Calculated properties

Task: estimate the PBE0-D3(BJ)/SMD//B3LYP-D4 result for hydrolytic Si–N scission mediated by aqueous NH₃ in a Si(NH₂)(OH)₂-N(SiH₃)₂ cluster representing silicon nitride (3 extra explicit H2O, [etchant] = 1 M, associative pathway) (remark: this method missed its lab check; ωB97M-V's Si-N barriers are far below those from measured etch rates).
Answer: Gibbs energy of activation at 25 °C taken as the largest increase from the reactants or any preceding minimum 56.4 kJ/mol and log₁₀(k_TST/s⁻¹) per bond (25 °C, [etchant] = 1 M) 2.9

Q: What does r2SCAN meta-GGA give for a Zn atom (bonded to 4 O; 3.61 Å from the defect) at interstitial H (charge -1; as H on metal; nearest metals Ga at 1.6 Å, Zn at 1.7 Å, Zn at 2.8 Å, Ga at 3.1 Å and Zn at 3.4 Å) in amorphous Ga-Zn-O with Ga:Zn = 1:2 (remark: such values missed their lab check; a learned potential made the glass; usually not the lowest form at this charge; includes a lasting rearrangement of the glass)?
A: The nuclear quadrupole coupling constant C_Q of ⁶⁷Zn is -12.4 MHz and the electric field gradient asymmetry parameter is 0.24.

Task: estimate the CCSD(T)//ωB97X-D3(BJ) result for the gas-phase dissociative electron attachment e⁻ + Hdmamp → CH3C(CH2)(CH3)OH + NMe2⁻ (parent molecule: 1-dimethylamino-2-methyl-2-propanol) (remark: not checked against measurements).
Answer: thermochemical reaction threshold ΔE(0 K) 2.90 eV

Q: What does r2SCAN meta-GGA give for P on Si's site next to Y on Hf's site in HfSiO4 (I41/amd) (in its lowest form at each charge) (remark: not checked against measurements)?
A: The lowest eigenvalue of the elastic dipole tensor in charge state 0 (positive for lattice expansion) is 5.9 eV, the intermediate eigenvalue of the elastic dipole tensor in charge state 0 (positive for lattice expansion) is 11.1 eV and the P1 in the 0 charge state (elastic dipole principal values ordered P1 ≥ P2 ≥ P3, positive for dilatation of the crystal) is 11.2 eV.

Task: estimate the r2SCAN meta-GGA result for La on In's site in zinc-blende InAs (F-43m) (neutral) (remark: the host's gap nearly or wholly closes in this functional).
Answer: onsite force constant Φii of the lanthanum atom along any direction 8.0 eV/Å²

Task: estimate the r2SCAN meta-GGA result for a Ge dangling bond back-bonded to three Si atoms near the SiO₂/relaxed Si₀.₇₅Ge₀.₂₅(001) interface (0.5 Å into the Si0.75Ge0.25 from interface 2, total charge 0, reaction: Ge• + HF → Ge-F + H) (remark: one path at one site in one model; the released atom ends up bonded, not free; not checked against measurements).
Answer: relative energy of the initial state (zero: separated neutral dangling bond and HF gas molecule) -0.17 eV and transition-state energy, ETS, with the bare neutral dangling bond and HF in the gas phase as the energy zero 1.09 eV

Task: estimate the RPBE//rev-vdW-DF2 result for SiH3SiHSiH3 adsorbed on Si-terminated NbSi2(10-12) precovered with 9.1 Cl per nm² (1.53 nm² cell) (remark: the same calculation in rev-vdW-DF2 missed its lab check on clean surfaces; the surface itself rearranges; the layer rearranges into a higher form than its reference, and a lower one may exist; the layer has a lower arrangement that the search missed; the search may have missed a lower arrangement of the layer; may include a further rebuilding of the surface).
Answer: E_form using SiH₄ gas and H₂ gas as references 1.35 eV

Task: estimate the ωB97X-D3(BJ) result for the gas-phase oxidative addition Cu(acac) + CH3CH2I → Cu(C2H5)(acac)I (acac: acetylacetonate).
Answer: q(Cu) (Hirshfeld, product) 0.50 e

Q: What does harmonic transition-state theory on rev-vdW-DF2 give for the reaction AlH(CH₃)₂* → Al(CH₃)₂* + H* on Al-terminated Al₃Ta(110) precovered with 3.6 N(CH₃)₂ per nm² (periodic surface cell of 1.4 square nanometres) (remark: this method missed its lab check on clean surfaces' barriers)?
A: The log10(k1/s⁻¹), forward step, T = 200 °C is 8.8, the log10(k1/s⁻¹), forward step, T = 300 °C is 9.6, the log10(k1/s⁻¹), forward step, T = 400 °C is 10.2 and the log10 of the probability of reaction per impinging gas molecule at 300 °C, provided the layer does not block it is -1.6.

Task: estimate the DD-r²SCAN + one-dimensional multiphonon theory with HSE06 coupling result for the Sn_Si–Al_Si pair in α-quartz SiO₂ (net spin moment: 2 μB for charge +1, 1 μB for charge 0, metastable defect configuration for charge 0) (remark: from an extrapolated curve; such values missed their lab check badly, and real capture can be far faster).
Answer: direct multiphonon-emission cross section for valence-band hole capture at 300 K, q = 0 1.9e-15 cm²

Q: What does DD-r²SCAN give for the V_In–Sn_In pair in zincblende InP (most stable configuration of each charge state)?
A: The lowest eigenvalue of the elastic dipole tensor in charge state -2, with the Fermi level at the VBM (positive for lattice expansion) is -9.6 eV, the P2 (principal elastic dipole components ordered P1 ≤ P2 ≤ P3, positive = expansive), q = -2, EF = E_VBM is -9.4 eV and the P1 in the -2 charge state for EF = Ev (elastic dipole principal values ordered P1 ≥ P2 ≥ P3, positive for dilatation of the crystal) is -8.8 eV.

Task: estimate the PBEsol + SOC + Landauer transport result for Sn at the Σ9 (114)[11̄0] symmetric tilt grain boundary in fcc Ir (taking the place of iridium atoms, 3.19 solute atoms per square nanometre) (remark: the same calculation in r2SCAN missed its lab check on pure metals' clean boundaries; a lower structure may exist; may not be converged).
Answer: solute-induced increase in specific grain boundary resistance 0.055 fΩ m², specific resistance (resistance × area) 0.639 fΩ m², average reflection probability R 55.5 % and ballistic Landauer conductance per unit area 0.8679 ×10¹⁵ S/m²

Task: estimate the r²SCAN on HSE06 geometries result for the Oᵢ–Ge_La pair in hexagonal La₂O₃ (P3̄m1) (charge +2, spin 1/2, about C1 symmetry, nucleus: O with 1 O at 1.32 Å and 3 La at 2.58 to 3.27 Å, part of the defect and with the most spin) (remark: in a test radical the isotropic part was over 25% off the all-electron value).
Answer: isotropic ¹⁷O HFCC -68.2 MHz and electron–nuclear dipolar coupling constant T for ¹⁷O (A∥ = A_iso + 2T) -89.2 MHz

Task: estimate the r²SCAN+rVV10 result for a 6-atom Sb cluster on bare wurtzite ZnO(10-10) (unreacted with the surface) (remark: this method missed its lab check; a larger cell may hold a lower, longer shape; the flat form isn't level).
Answer: energy difference between heaped or upright and flat-lying structures (former minus latter) 0.01 eV

Task: estimate the result of a mean-field microkinetic model on r²SCAN+rVV10//rev-vdW-DF2 (worse than guessing on published processes) for thermal ALD of Mo2N on Mo/N-terminated β-Mo2N(001) from MoH2Cp2, then NH3 (doses: 10 Pa for 2 s then 100 Pa for 10 s, with 5 s purges) (remark: this model missed its lab check; the model lacks some of a nitride's states, so a lack of growth may be false; the precursor already loosens a ligand as it lands; the model has no sink for the precursor's carbon, so any that stays limits growth; saturation is unsure, as dense layers rebuild the surface; no growth of Mo2N, with solid C favoured; that may be false, as this functional puts deposition too far uphill).
Answer: net growth per cycle of molybdenum at a deposition temperature of 400 °C 0.00 atoms/nm² and net growth per cycle of nitrogen at a deposition temperature of 400 °C 0.00 atoms/nm²

Task: estimate the RPBE//rev-vdW-DF2 result for H2 adsorbed on Si-terminated Mo3Si(110) precovered with 8.9 Cl per nm² (1.35 nm² cell) (remark: the same calculation in rev-vdW-DF2 missed its lab check on clean surfaces).
Answer: adsorption energy E_ads (negative = bound) 0.01 eV

Q: What does DFT (PBEsol) give for monoclinic (P21/c) ZrO2 with S on 1.56% of the anion sites (stress-free, Zr32O63S cell)?
A: The tr(ε^S)/3 (static, relative) is 21.6, the minimum principal value of the static relative permittivity tensor at fixed strain is 17.5, the intermediate principal component of the static permittivity tensor (clamped) is 22.4 and the highest principal static k value at fixed strain is 24.8.

Q: What does ωB97M-V//r²SCAN+rVV10 give for the reaction Hf(OCH3)* + F* + Si(CH3)3(OCH3)(g) → Hf(OCH3)2* + SiF(CH3)3(g) at a top Hf atom (originally bonded to 6 F; already out on the surface, 6.3 Å from its lattice site) on fluorinated monoclinic HfO2(-111), with 18.3 F per nm² (in a rebuilt form of the surface, 1.31 nm² cell) (remark: not checked against measurements; includes a rearrangement of the surface; the surface has many rebuilt forms, and lower ones may exist; the surface is metastable, as it has a lower form)?
A: The reaction energy of the ligand's uptake is -0.38 eV.

Task: estimate the HSE06 hybrid DFT result for Sn-site Re in rutile SnO2 (charge +2, spin 1/2, about D2h symmetry, nucleus: O with 3 Sn at 2.06 to 2.07 Å, 3.61 Å from the atom with the most spin, mean of 4 alike).
Answer: ¹⁷O A-tensor eigenvalue of smallest magnitude -0.45 MHz, intermediate-magnitude principal value of the ¹⁷O hyperfine tensor -0.91 MHz, ¹⁷O A-tensor eigenvalue of largest magnitude -1.57 MHz and core-polarization contribution to the ¹⁷O isotropic hyperfine coupling constant 0.04 MHz

Q: What does r²SCAN on HSE06 geometries give for La on Al's site next to interstitial Cu in alpha-Al2O3 (R-3c) (charge +3, spin 1, about C1 symmetry, nucleus: O with 1 Cu at 1.87 Å, 3 Al at 1.89 to 2.11 Å and 1 La at 2.53 Å, 1.87 Å from the atom with the most spin) (remark: in a test radical the isotropic part was over 25% off the all-electron value)?
A: The isotropic ¹⁷O HFCC is -21.9 MHz and the electron–nuclear dipolar coupling constant T for ¹⁷O (A∥ = A_iso + 2T) is -17.4 MHz.

Task: estimate the binary-encounter-Bethe (BEB) theory on G0W0 levels//ωB97X-D3(BJ) result for gaseous SnH2Et (name: ethyldihydridotin) (remark: not checked against measurements).
Answer: electron-impact total ionization cross section (TICS) at 8 eV 0.00295 Å², electron-impact total ionization cross section (TICS) at 10 eV 0.369 Å², electron-impact total ionization cross section (TICS) at 12 eV 1.05 Å², electron-impact total ionization cross section (TICS) at 15 eV 2.60 Å², electron-impact total ionization cross section (TICS) at 20 eV 5.46 Å² and electron-impact total ionization cross section (TICS) at 30 eV 9.09 Å²

Task: estimate the r²SCAN + Kubo-Greenwood on PBEsol geometries result for disorder due to antisite defects in tetragonal Al3 Ti1 (I4/mmm) (D0_22-type, order parameter η = 0.00 (η = 1 ordered, η = 0 random), moments initialized parallel, no thermal atomic motion, isotropic average) (remark: not checked against measurements; a cell changed shape, which a film might not allow; this functional tends to overestimate metals' moments; relaxed without spin).
Answer: spin-resolved residual resistivity for spin aligned with the starting magnetization 240 μΩ-cm and spin-down residual resistivity (spin antiparallel to the initial moments) 230 μΩ-cm

Q: What does DFT (PBEsol) give for tetragonal Hf₀.₅Zr₀.₅O₂:Sr,Ta (P42/nmc, 3.12% Sr and 6.25% Ta relative to all cations) (zero external stress, random alloy modelled by one Zr₁₅Hf₁₄Ta₂SrO₆₄ SQS) (remark: not checked against measurements; the tetragonal cell is distorted, and is tetragonal only on average)?
A: The shortest cell edge in the pseudocubic setting is 5.090 Å, the second-longest pseudocubic lattice parameter is 5.095 Å and the maximum pseudocubic lattice parameter is 5.157 Å.

Task: estimate the r2SCAN meta-GGA result for an O atom (bonded to 3 Zn; 3.49 Å from the defect) at interstitial H (charge -1; as a hydroxyl; nearest metals Zn at 2.3 Å, Zn at 2.5 Å, Zn at 2.5 Å, Zn at 2.6 Å and Ga at 2.9 Å) in amorphous mixed oxide of indium, gallium and zinc in the atomic proportions 1:1:4 (remark: not checked against measurements; a learned potential made the glass; it may ionize in a larger cell; metals trap two of the electrons, and in HSE06 such forms are almost never as stable as charge +1; includes a lasting rearrangement of the glass; without the cell's charged background, about 0.2 eV higher per unit of positive charge; with the core hole its sign may differ).
Answer: O 1s XPS binding energy shift (initial-state approximation) referenced to the mean of all O sites in the defect-free film -0.52 eV and initial-state oxygen 1s core-electron binding energy minus that of the same atom without the defect -0.04 eV